Calculated properties

Compound	Symmetry	Case	Method	Result
LaTa3O9	Pnma	-	r²SCAN with HSE06 band edges	Fermi-level limit for hole doping measured upward from the top of the valence band 1.62 eV; n-type Fermi-level limit below the conduction band edge -0.02 eV
MgB$_{2}$F$_{8}$	C2/m	-	r²SCAN+rVV10	single-layer electron affinity 1.75 eV; monolayer thickness between outermost atomic centers 5.43 Å; basal spacing of the crystal 5.43 Å; shortest interatomic distance between layers 2.83 Å
BeH$_{4}$P$_{2}$O$_{4}$(104) surface	P4$_{1}$2$_{1}$2	outermost layer H, subsurface H$_{4}$O, from the bulk band edges	r²SCAN+rVV10	valence band maximum below the vacuum level 7.19 eV
GaAs	-	Si diffusing interstitially, 2+ charge state	DFT-HSE06	3D migration barrier 1.08 eV